First-principles data

Within r2SCAN+U, Cr<sub>2</sub>P<sub>4</sub>O<sub>13</sub> (P2<sub>1</sub>/c, #14) is found to have a vibrational free energy at 50 K of 101 meV atom⁻¹, a vibrational free energy at 100 K of 100 meV atom⁻¹, a vibrational free energy at 200 K of 94 meV atom⁻¹, a vibrational free energy at 298 K of 82 meV atom⁻¹, a vibrational free energy at 600 K of 18 meV atom⁻¹ and a vibrational free energy at 1000 K of -118 meV atom⁻¹.